Simulation summary

| Compound | Symmetry | Case | Method | Remark | ²⁵Mg isotropic hyperfine coupling constant [MHz] | Anisotropic ²⁵Mg hyperfine coupling constant b (A∥ = a + 2b) [MHz] |
|---|---|---|---|---|---|---|
| magnesium monoxide | Fm-3m, cubic | Cr substituting for Mg, charge +1, spin 3/2, about Oh symmetry, nucleus: Mg with 6 O at 2.08 to 2.12 Å, 2.99 Å from the atom with the most spin, mean of 12 alike | HSE06 | the isotropic part lacks core polarization | -0.34 | -0.18 |